| compound | symmetry | system | theory | result |
|---|---|---|---|---|
| Th2SiGeTe2 | P4/mmm | 1 + 1 superlattice | DFT-PBEsol | volume 25.9 A^3/atom |
| TiSnS2TeSe | P3m1 | m/n superlattice, m = 2, n = 2 | DFT (LDA) | computed bandgap energy 0.00 eV |